First-principles data

PBEsol gives Fe on Ge's site in zinc-blende GeSi (F-43m) (ordered model, charge -1, 1 unpaired electron) (remark: rough, as its electronic state depends on the k-points) a distance between Fe and its nearest Si neighbour of 2.21 angstrom, a k_stretch(Fe–Si) for the nearest Si of 10.0 eV/Å², a d(Fe–Si) for the 2nd–4th nearest Si atoms of 2.22 angstrom and a bond-stretching force constant between iron and each of its 2nd to 4th closest silicon atoms of 8.8 eV/Å².